First-principles data

r2SCAN gives YScAs2O8 [I-4m2, no. 119] (temperature: 300 K) a frequency at 50% cumulative lattice thermal conductivity of 79 cm-1 and a frequency at 90% cumulative lattice thermal conductivity of 207 cm-1.